Simulation summary

Crystal	Symmetry	Functional	Result
Ba3 In1 S6 Y1	R-3c, rhombohedral	r2SCAN+rVV10	rms displacement along one axis at 0 K (Ba) 0.039 Å; rms displacement along one axis at 0 K (Y) 0.040 Å; rms displacement along one axis at 0 K (In) 0.038 Å; rms displacement along one axis at 0 K (S) 0.054 Å
LaOSe	Cmce	r2SCAN meta-GGA	rms displacement along one axis at 0 K (La) 0.034 Å; rms displacement along one axis at 0 K (O) 0.059 Å; rms displacement along one axis at 0 K (Se) 0.046 Å
Li1 Na3 O6 Te1 Zn1	C2, monoclinic	r2SCAN meta-GGA	rms displacement along one axis at 0 K (Na) 0.061 Å; rms displacement along one axis at 0 K (Li) 0.089 Å; rms displacement along one axis at 0 K (Zn) 0.042 Å; rms displacement along one axis at 0 K (Te) 0.029 Å; rms displacement along one axis at 0 K (O) 0.055 Å
Ba3 Fe2 O9 Sn1	P-3m1, trigonal	r2SCAN+U	rms displacement along one axis at 0 K (Ba) 0.033 Å; rms displacement along one axis at 0 K (Fe) 0.038 Å; rms displacement along one axis at 0 K (Sn) 0.029 Å; rms displacement along one axis at 0 K (O) 0.063 Å
Ac6OsO12	R-3	r2SCAN meta-GGA	rms displacement along one axis at 0 K (Ac) 0.029 Å; rms displacement along one axis at 0 K (Os) 0.027 Å; rms displacement along one axis at 0 K (O) 0.060 Å
zirconium monosulfide	P4/nmm, tetragonal	r2SCAN meta-GGA	rms displacement along one axis at 0 K (Zr) 0.040 Å; rms displacement along one axis at 0 K (S) 0.049 Å
Ba4IrO6	R-3c	r2SCAN meta-GGA	rms displacement along one axis at 0 K (Ba) 0.037 Å; rms displacement along one axis at 0 K (Ir) 0.028 Å; rms displacement along one axis at 0 K (O) 0.060 Å
B3 Ga2 Li2 O9 Rb1	P2/c, monoclinic	r2SCAN meta-GGA	rms displacement along one axis at 0 K (Rb) 0.054 Å; rms displacement along one axis at 0 K (Li) 0.078 Å; rms displacement along one axis at 0 K (Ga) 0.041 Å; rms displacement along one axis at 0 K (B) 0.055 Å; rms displacement along one axis at 0 K (O) 0.062 Å
Ag2 Al1 In1 Te4	I-4, tetragonal	r2SCAN+rVV10	rms displacement along one axis at 0 K (Ag) 0.054 Å; rms displacement along one axis at 0 K (In) 0.044 Å; rms displacement along one axis at 0 K (Al) 0.056 Å; rms displacement along one axis at 0 K (Te) 0.043 Å
Sr4N2S	Cmcm	r2SCAN meta-GGA	rms displacement along one axis at 0 K (Sr) 0.043 Å; rms displacement along one axis at 0 K (N) 0.068 Å; rms displacement along one axis at 0 K (S) 0.057 Å
Al1 Ba2 O6 Sb1	Fm-3m, cubic	r2SCAN meta-GGA	rms displacement along one axis at 0 K (Ba) 0.032 Å; rms displacement along one axis at 0 K (Al) 0.047 Å; rms displacement along one axis at 0 K (Sb) 0.027 Å; rms displacement along one axis at 0 K (O) 0.055 Å
columbite-type nickel metavanadate	Pbcn, orthorhombic	r2SCAN+U	rms displacement along one axis at 0 K (Ni) 0.039 Å; rms displacement along one axis at 0 K (V) 0.037 Å; rms displacement along one axis at 0 K (O) 0.053 Å